* Sc4Zn3Mg [No. 166]: PET-MAD-S 1.6 (machine-learned potential) bulk elastic modulus 66 GPa
* Pt5Al3 [Cmmm]: EAM (force field) (remark: doubtful: it relaxed to a cell whose proportions differ from the given one's by over 8%) GH 56.56 GPa, aggregate Young's modulus Y (VRH) 156.1 GPa, Voigt-Reuss-Hill Poisson ratio ν_VRH 0.380, aggregate compressional wave velocity VP 4.471 km/s, transverse acoustic velocity vT in polycrystalline form 1.970 km/s, elastic Debye temperature θD 268.2 K
* LaLiAuAg [No. 160]: PBEsol bulk elastic modulus 61 GPa
* BaPtZn [P63/mmc], +2% uniaxial strain along [11-20]: PET-OMat-S (machine-learned potential) (remark: without LO-TO splitting) top zone-centre optical mode 161 cm⁻¹
* Ca3Au2 [No. 164]: r2SCAN+SOC theoretical band gap 0.0 eV
* Rb2RuO2Cl4 [No. 139]: MACE-MPA-0 (machine-learned potential) V/N 30 Å³/atom
* cubic cadmium selenide [No. 216]: HSE06 theoretical band gap 1.5 eV [experiment: band gap 1.7 eV (sphalerite, 300 K, direct)]
* LaAgCdP2 [P3m1]: optB88-vdW V/N 23 Å³/atom